{"compound": "NbGe2", "space_group": "Pnma", "method": "r2SCAN meta-GGA", "net magnetic moment [μB per atom]": 0.00}
{"compound": "monoclinic SnIrTe", "space_group": "P2_1/c", "method": "r²SCAN+rVV10", "net magnetic moment [μB per atom]": 0.00}
{"compound": "tetragonal MgGa2GeP4", "space_group": "I-4", "method": "r2SCAN meta-GGA", "net magnetic moment [μB per atom]": 0.00}
{"compound": "Zr4NbHgCdTlB8", "space_group": "P3m1", "method": "r2SCAN meta-GGA", "net magnetic moment [μB per atom]": 0.00}